We ran r2SCAN+D3(BJ)+SOC on La5Ag4 [C2/m] (remark: doubtful: it includes the strain energy of another functional's geometry) and found that its ΔH<sub>f</sub> is -0.16 eV per atom.
We ran r2SCAN+D3(BJ) on the Pb<sub>Bi</sub> defect (next to 6 Te) in Bi2 Sb4 Se3 Te6 [#156] (on 1 of 6 sublattice sites) and found that its unit-cell parameter a is 4.221 Å, its cell length c is 30.53 Å, its average bond length at the dopant site (6 nearest neighbors) is 3.200 Å and its change in average atomic volume is -0.212 %.
We ran DFT (r2SCAN) on the (10-10) O5 Sc2 Zn2 surface [#164] (thickness t = 8.3 Å) and found that its calculated lowest direct band-gap energy E<sub>dir</sub> is 2.538 eV.
We ran DFT (PBEsol) on the (010) Ge1 La3 Pd3 surface [#44] (thickness t = 8.6 Å) and found that its WF is 3.37 eV.